DFT results

Q: What does mBEEF give for RbSrIrH₆ (F4̄3m, cubic)?
A: The formation energy from the elements is -0.55 eV/atom.